Calculated properties

## YAl3N4 (Cm), interstitial potassium atom (K_{i}), alloy with an ordered atomic arrangement
r2SCAN results
nearest-neighbour K–N distance, charge state +1: 2.43 Å

## GaAl7N8 (Cm), interstitial potassium atom (K_{i}), alloy with an ordered atomic arrangement
DD-RSH-CAM results
remark: this charge state isn't settled
nearest-neighbour K–N distance, charge state +1: 2.13 Å
nearest-neighbour K–N distance, charge state -1: 2.15 Å